First-principles data

DLPNO-CCSD(T)/CBS//B3LYP-D4 plus ωB97M-V/SMD solvation predicts that the Si-N cleavage reaction in the SiN_x wet etch by aqueous H3PO4 (model cluster Si(NH2)3-NHSiH3) (3 additional explicit H₂O, etchant at 1 mol L⁻¹, associative reaction path) (remark: this method missed its lab check) has a G(INT3, adduct) − G(separated reactants) at 25 °C of -17.8 kJ mol⁻¹, a Gibbs free energy change at 25 °C from the separated reactants to transition state 4 (in which 2 H transfers occur) of -2.1 kJ mol⁻¹, a Gibbs free energy of the fourth intermediate (adduct) relative to the separated reactants at 25 °C of -41.2 kJ mol⁻¹, a relative free energy ΔG of the Si–N bond-breaking transition state TS5 at 25 °C (separated reactants taken as zero) of -15.8 kJ mol⁻¹ and a free energy of the product complex with respect to the isolated reactants at 25 °C of -90.0 kJ mol⁻¹. PBE0-D3(BJ)/SMD//B3LYP-D4 gives Si–O bond cleavage in SiF3-OPO(OH)2 (a cluster model of phosphosilicate glass) by HF2⁻ in aqueous solution (3 additional explicit H₂O, etchant at 1 mol L⁻¹, associative reaction path) (remark: this method missed its lab check) a G(INT3, adduct) − G(separated reactants) at 25 °C of -78.2 kJ mol⁻¹, a relative Gibbs free energy of transition state 4 at 25 °C (Si–O bond cleavage and H transfer, separated reactants = 0) of -48.0 kJ mol⁻¹, a Gibbs free energy of the fourth intermediate (adduct) relative to the separated reactants at 25 °C of -76.2 kJ mol⁻¹, a Gibbs energy of the fifth transition state relative to the separated reactants (Si-F forms and H transfer, 25 °C) of -46.8 kJ/mol, a ΔG of the fifth intermediate (adduct) vs. separated reactants at 25 °C of -95.7 kJ mol⁻¹ and a TS6 Gibbs energy vs. free reactants (Si-O bond rupture, 25 °C) of -72.9 kJ mol⁻¹. DLPNO-CCSD(T)/CBS//B3LYP-D4 plus ωB97M-V/SMD solvation predicts that Si nitride Si-N bond cleavage by NH2O⁻ (SiF3-NHSiH3 cluster, aqueous phase) (3 additional explicit H₂O, etchant at 1 mol L⁻¹, associative reaction path) (remark: this method missed its lab check) has a G(INT3, adduct) − G(separated reactants) at 25 °C of -22.0 kJ mol⁻¹, a Gibbs free energy of the fourth intermediate (adduct) relative to the separated reactants at 25 °C of -38.6 kJ mol⁻¹, a ΔG of the fifth intermediate (adduct) vs. separated reactants at 25 °C of -75.3 kJ mol⁻¹ and a free energy of the product complex with respect to the isolated reactants at 25 °C of -84.1 kJ mol⁻¹. LC-ωPBE-D3(BJ)/SMD//B3LYP-D4 predicts that Sc-O bond breaking by HF2⁻(aq) in Sc2O3 modeled as a Sc(OH)2(H2O)-OSc(OH)2(H2O) cluster (3 additional explicit water molecules, 1 M etchant, pathway in which the metal first binds the incoming group) (remark: this method missed its lab check; includes the metal's uptake of water; the metal may hold too few waters; forms with a further bridge, which can be much lower, were left out) has a free energy of intermediate 3 with respect to the isolated reactants at 25 °C (bond not yet cleaved, metal bearing a new group other than water) of -93.9 kJ mol⁻¹, a Gibbs free energy of the fourth transition state (Sc-O bond cleavage) relative to the separated reactants at 25 °C of -72.3 kJ mol⁻¹ and a free energy of the product complex with respect to the isolated reactants at 25 °C of -77.2 kJ mol⁻¹. PBE0-D3(BJ)/SMD//B3LYP-D4 gives the aqueous cleavage of the B-N bond of B(OH)2-NHBH2 (a cluster model of boron nitride) by H3PO4 (3 further explicit waters, etchant at 1 mol/L, associative path) (remark: this method missed its lab check) a G(INT3, adduct) − G(separated reactants) at 25 °C of 54.6 kJ mol⁻¹, a relative Gibbs free energy of transition state 4 at 25 °C (B–N bond cleavage and H transfer, separated reactants = 0) of 72.0 kJ mol⁻¹ and a free energy of the product complex with respect to the isolated reactants at 25 °C of 5.3 kJ mol⁻¹. PBE0-D3(BJ)/SMD//B3LYP-D4 gives the aqueous cleavage of the Si-C bond of Si(OH)F2-CH2SiH3 (a cluster model of SiC or SiCO) by HF2⁻ (3 further explicit waters, etchant at 1 mol/L, associative path) (remark: this method missed its lab check) a G(INT3, adduct) − G(separated reactants) at 25 °C of 23.3 kJ mol⁻¹, a Gibbs energy of the fourth transition state relative to the separated reactants (Si-C breaks and H transfer, 25 °C) of 113.2 kJ/mol and a free energy of the product complex with respect to the isolated reactants at 25 °C of -85.2 kJ mol⁻¹. r2SCAN-D4/SMD//B3LYP-D4 predicts that the combined attack of HF and H3O⁺ on a Si(NH2)3-N(CH3)SiH3 cluster representing SiCN with Si–N bond rupture in aqueous medium (reactants plus 3 explicit H2O, preformed etchant complex conc. 1 M, associative mechanism) (remark: this method missed its lab check) has a G(INT3, adduct) − G(separated reactants) at 25 °C of -153.7 kJ mol⁻¹, a Gibbs free energy of the fourth intermediate (adduct) relative to the separated reactants at 25 °C of -128.6 kJ mol⁻¹, a Gibbs free energy of TS5 (H transfer) relative to the separated reactants at 25 °C of -127.7 kJ mol⁻¹, a ΔG of the fifth intermediate (adduct) vs. separated reactants at 25 °C of -129.9 kJ mol⁻¹, a TS6 Gibbs energy vs. free reactants (Si-N bond rupture, 25 °C) of -110.9 kJ mol⁻¹ and a free energy of the product complex with respect to the isolated reactants at 25 °C of -208.8 kJ mol⁻¹. LC-ωPBE-D3(BJ)/SMD//B3LYP-D4 gives the rupture of the Si–N bond of SiF3-NHSiH3 (a molecular model of silicon nitride) by a water molecule aided by the H2PO4⁻ anion under aqueous conditions (3 additional explicit H₂O, etchant at 1 mol L⁻¹, associative reaction path) (remark: this method missed its lab check) a G(INT3, adduct) − G(separated reactants) at 25 °C of -38.1 kJ mol⁻¹, a Gibbs free energy of the fourth intermediate (adduct) relative to the separated reactants at 25 °C of -51.5 kJ mol⁻¹, a relative free energy ΔG of the Si–O bond-breaking transition state TS5 at 25 °C (separated reactants taken as zero) of -0.5 kJ mol⁻¹, a ΔG of the fifth intermediate (adduct) vs. separated reactants at 25 °C of -23.6 kJ mol⁻¹, a Gibbs energy of the sixth transition state relative to the separated reactants (Si-O forms, 25 °C) of -2.8 kJ/mol and a Gibbs free energy of intermediate 6 (adduct) relative to the separated reactants at 25 °C of -32.5 kJ mol⁻¹. LC-ωPBE-D3(BJ)/SMD//B3LYP-D4 gives the Si-N cleavage reaction in the SiN_x wet etch by aqueous NH3 (model cluster Si(NHSiH3)2F-NHSiH3) (3 additional explicit H₂O, etchant at 1 mol L⁻¹, associative reaction path) (remark: this method missed its lab check) a G(INT3, adduct) − G(separated reactants) at 25 °C of 47.9 kJ mol⁻¹, a Gibbs free energy of the fourth transition state (Si-N bond cleavage) relative to the separated reactants at 25 °C of 65.6 kJ mol⁻¹ and a free energy of the product complex with respect to the isolated reactants at 25 °C of 2.9 kJ mol⁻¹. r2SCAN-D4/SMD//B3LYP-D4 predicts that the aqueous cleavage of the Si-N bond of Si(NH2)2F-NHSiH3 (a cluster model of silicon nitride) by HF (4 further explicit waters, etchant at 1 mol/L, associative path) (remark: this method missed its lab check) has a G(INT3, adduct) − G(separated reactants) at 25 °C of -82.7 kJ mol⁻¹, a Gibbs free energy of the fourth intermediate (adduct) relative to the separated reactants at 25 °C of -51.8 kJ mol⁻¹, a ΔG of the fifth intermediate (adduct) vs. separated reactants at 25 °C of -54.6 kJ mol⁻¹, a TS6 Gibbs energy vs. free reactants (Si-N bond rupture, 25 °C) of -45.0 kJ mol⁻¹ and a free energy of the product complex with respect to the isolated reactants at 25 °C of -81.2 kJ mol⁻¹. ωB97M-V/SMD//B3LYP-D4 gives the aqueous cleavage of the Si-N bond of SiF3-NHSiH3 (a cluster model of silicon nitride) by water (helped by H2SO4) (3 further explicit waters, etchant at 1 mol/L, its parts already together, associative path) (remark: this method missed its lab check) a G(INT3, adduct) − G(separated reactants) at 25 °C of -33.2 kJ mol⁻¹, a Gibbs free energy of the fourth intermediate (adduct) relative to the separated reactants at 25 °C of -13.1 kJ mol⁻¹, a Gibbs energy of the fifth transition state relative to the separated reactants (Si-O breaks and H transfer, 25 °C) of 10.4 kJ/mol, a ΔG of the fifth intermediate (adduct) vs. separated reactants at 25 °C of -15.6 kJ mol⁻¹ and a free energy of the product complex with respect to the isolated reactants at 25 °C of -39.5 kJ mol⁻¹. LC-ωPBE-D3(BJ)/SMD//B3LYP-D4 gives HF-mediated Sn–O bond scission in aqueous Sn(CH3)(OH)2-OSn(OH)2CH3 (a molecular model of a tin-oxo photoresist) (3 additional explicit water molecules, 1 M etchant, pathway in which the metal first binds the incoming group) (remark: this method missed its lab check; includes the metal's uptake of water; the metal may hold too few waters; forms with a further bridge, which can be much lower, were left out) a free energy of intermediate 3 with respect to the isolated reactants at 25 °C (bond not yet cleaved, metal bearing a new group other than water) of -21.4 kJ mol⁻¹ and a free energy of the product complex with respect to the isolated reactants at 25 °C of -20.7 kJ mol⁻¹. DLPNO-CCSD(T)/CBS//B3LYP-D4 plus ωB97M-V/SMD solvation gives aqueous-phase scission of the silicon–oxygen bond in SiF3-OSiH3 (a molecular model for SiO2) by HCl (reactants plus 3 explicit H2O, preformed etchant complex conc. 1 M, associative mechanism) (remark: this method missed its lab check) a G(INT3, adduct) − G(separated reactants) at 25 °C of 55.4 kJ mol⁻¹, a relative Gibbs free energy of transition state 4 at 25 °C (Si–O bond cleavage and H transfer, separated reactants = 0) of 84.6 kJ mol⁻¹ and a free energy of the product complex with respect to the isolated reactants at 25 °C of 59.6 kJ mol⁻¹. r2SCAN-D4/SMD//B3LYP-D4 gives the aqueous cleavage of the Si-O bond of Si(OSiH3)2F-OSiH3 (a cluster model of SiO2) by F⁻ with NH4⁺ (3 further explicit waters, etchant at 1 mol/L, its parts already together, associative path) (remark: this method missed its lab check) a G(INT3, adduct) − G(separated reactants) at 25 °C of 49.8 kJ mol⁻¹, a Gibbs free energy of the fourth intermediate (adduct) relative to the separated reactants at 25 °C of 47.7 kJ mol⁻¹, a Gibbs free energy of the fourth transition state (Si-O bond cleavage) relative to the separated reactants at 25 °C of 56.1 kJ mol⁻¹ and a free energy of the product complex with respect to the isolated reactants at 25 °C of 14.7 kJ mol⁻¹. PBE0-D3(BJ)/SMD//B3LYP-D4 predicts that the cleavage of the Si–Si bond in the Si cluster model SiHF2-SiH3 by aqueous F⁻ (3 additional explicit H₂O, etchant at 1 mol L⁻¹, associative reaction path) (remark: this method missed its lab check) has a relative Gibbs energy of IM3 at 25 °C (bond broken, new group bound to the center, separated reactants = 0) of 31.8 kJ mol⁻¹ and a free energy of the product complex with respect to the isolated reactants at 25 °C of -109.5 kJ mol⁻¹. ωB97M-V/C-PCM//B3LYP-D4 predicts that Si nitride Si-N bond cleavage by HF2⁻ (Si(NH2)2F-NHSiH3 cluster, aqueous phase) (2 additional explicit H₂O, etchant at 1 mol L⁻¹, associative reaction path) (remark: this method missed its lab check) has a G(INT3, adduct) − G(separated reactants) at 25 °C of -11.8 kJ mol⁻¹, a Gibbs free energy of the fourth intermediate (adduct) relative to the separated reactants at 25 °C of 21.4 kJ mol⁻¹, a Gibbs free energy of TS5 (H transfer) relative to the separated reactants at 25 °C of 27.5 kJ mol⁻¹, a ΔG of the fifth intermediate (adduct) vs. separated reactants at 25 °C of 22.1 kJ mol⁻¹, a TS6 Gibbs energy vs. free reactants (Si-N bond rupture, 25 °C) of 21.0 kJ mol⁻¹ and a free energy of the product complex with respect to the isolated reactants at 25 °C of -45.9 kJ mol⁻¹. LC-ωPBE-D3(BJ)/SMD//B3LYP-D4 predicts that the aqueous cleavage of the Si-N bond of Si(NH2)2(OH)-NHSiH3 (a cluster model of silicon nitride) by H2F3⁻ (3 further explicit waters, etchant at 1 mol/L, associative path) (remark: this method missed its lab check) has a G(INT3, adduct) − G(separated reactants) at 25 °C of -73.3 kJ mol⁻¹, a Gibbs free energy of the fourth intermediate (adduct) relative to the separated reactants at 25 °C of -33.8 kJ mol⁻¹, a Gibbs free energy of TS5 (H transfer) relative to the separated reactants at 25 °C of -32.1 kJ mol⁻¹, a ΔG of the fifth intermediate (adduct) vs. separated reactants at 25 °C of -38.6 kJ mol⁻¹, a TS6 Gibbs energy vs. free reactants (Si-N bond rupture, 25 °C) of -25.5 kJ mol⁻¹ and a free energy of the product complex with respect to the isolated reactants at 25 °C of -65.7 kJ mol⁻¹. PBE0-D3(BJ)/SMD//B3LYP-D4 gives the aqueous cleavage of the Si-N bond of Si(NH2)F2-N(SiH3)2 (a cluster model of silicon nitride) by water (3 further explicit waters, in pure water, associative path) (remark: this method missed its lab check) a G(INT3, adduct) − G(separated reactants) at 25 °C of -3.1 kJ mol⁻¹, a Gibbs free energy change at 25 °C from the separated reactants to transition state 4 (in which 3 H transfers occur) of 27.7 kJ mol⁻¹, a Gibbs free energy of the fourth intermediate (adduct) relative to the separated reactants at 25 °C of -17.2 kJ mol⁻¹, a relative free energy ΔG of the Si–N bond-breaking transition state TS5 at 25 °C (separated reactants taken as zero) of -9.8 kJ mol⁻¹ and a free energy of the product complex with respect to the isolated reactants at 25 °C of -57.9 kJ mol⁻¹. LC-ωPBE-D3(BJ)/SMD//B3LYP-D4 predicts that Si nitride Si-N bond cleavage by OH⁻ (Si(OH)3-NH2 cluster, aqueous phase) (3 additional explicit H₂O, etchant at 1 mol L⁻¹, associative reaction path) (remark: this method missed its lab check) has a G(INT3, adduct) − G(separated reactants) at 25 °C of -6.2 kJ mol⁻¹, a Gibbs free energy of the fourth transition state (Si-N bond cleavage) relative to the separated reactants at 25 °C of -0.1 kJ mol⁻¹ and a free energy of the product complex with respect to the isolated reactants at 25 °C of -44.0 kJ mol⁻¹. ωB97M-V/SMD//B3LYP-D4 predicts that the aqueous cleavage of the Hf-O bond of Hf(OH)3-OZr(OH)3 (a cluster model of doped or mixed HfO2) by H3PO4 (3 additional explicit water molecules, 1 M etchant, pathway in which the metal first binds the incoming group) (remark: this method missed its lab check; includes the metal's uptake of water; the metal may hold too few waters; forms with a further bridge, which can be much lower, were left out) has a free energy of intermediate 3 with respect to the isolated reactants at 25 °C (bond not yet cleaved, metal bearing a new group other than water) of -144.8 kJ mol⁻¹, a Gibbs energy of the fourth intermediate relative to the separated reactants (with the bond whole and a new group other than water on the metal, 25 °C) of -100.6 kJ/mol and a free energy of the product complex with respect to the isolated reactants at 25 °C of -56.2 kJ mol⁻¹. LC-ωPBE-D3(BJ)/SMD//B3LYP-D4 predicts that the SiON wet-etch step in which H3PO4 cleaves the Si-O bond of the model cluster Si(NHSiH3)2(OH)-OSiH3 in water (3 additional explicit H₂O, etchant at 1 mol L⁻¹, associative reaction path) (remark: this method missed its lab check) has a G(INT3, adduct) − G(separated reactants) at 25 °C of 11.9 kJ mol⁻¹, a Gibbs free energy change at 25 °C from the separated reactants to transition state 4 (in which 2 H transfers occur) of 19.9 kJ mol⁻¹, a Gibbs free energy of the fourth intermediate (adduct) relative to the separated reactants at 25 °C of 0.4 kJ mol⁻¹, a Gibbs energy of the fifth transition state relative to the separated reactants (Si-O breaks and H transfer, 25 °C) of 55.5 kJ/mol and a free energy of the product complex with respect to the isolated reactants at 25 °C of 23.1 kJ mol⁻¹. ωB97M-V/SMD//B3LYP-D4 gives the aqueous cleavage of the Si-O bond of SiF2-O in the ring SiF2O(SiH2O)4 (a cluster model of SiO2) by acid hydrolysis with H3O⁺ (3 further explicit waters, etchant at 1 mol/L, associative path) (remark: this method missed its lab check; probably too high, as the hydronium must stay beside the bond) a G(INT3, adduct) − G(separated reactants) at 25 °C of 73.4 kJ mol⁻¹, a Gibbs free energy of the fourth transition state (Si-O bond cleavage) relative to the separated reactants at 25 °C of 76.8 kJ mol⁻¹ and a free energy of the product complex with respect to the isolated reactants at 25 °C of 54.2 kJ mol⁻¹. ωB97M-V/C-PCM//B3LYP-D4 gives the aqueous cleavage of the Si-O bond of SiF3-OGe(OH)3 (a cluster model of SiGe's oxide) by HF (3 further explicit waters, etchant at 1 mol/L, associative path) (remark: this method missed its lab check) a G(INT3, adduct) − G(separated reactants) at 25 °C of 9.1 kJ mol⁻¹, a Gibbs free energy of the fourth intermediate (adduct) relative to the separated reactants at 25 °C of 30.5 kJ mol⁻¹, a relative free energy ΔG of the Si–O bond-breaking transition state TS5 at 25 °C (separated reactants taken as zero) of 35.6 kJ mol⁻¹ and a free energy of the product complex with respect to the isolated reactants at 25 °C of 18.1 kJ mol⁻¹. ωB97M-V/SMD//B3LYP-D4 predicts that the aqueous cleavage of the Si-O bond of SiF3-OB(OH)3⁻ (a cluster model of borosilicate glass) by acid hydrolysis with H3O⁺ (3 additional explicit H₂O, etchant at 1 mol L⁻¹, associative reaction path) (remark: this method missed its lab check) has a G(INT3, adduct) − G(separated reactants) at 25 °C of 0.1 kJ mol⁻¹, a Gibbs free energy of the fourth transition state (Si-O bond cleavage) relative to the separated reactants at 25 °C of 12.4 kJ mol⁻¹ and a free energy of the product complex with respect to the isolated reactants at 25 °C of 0.6 kJ mol⁻¹.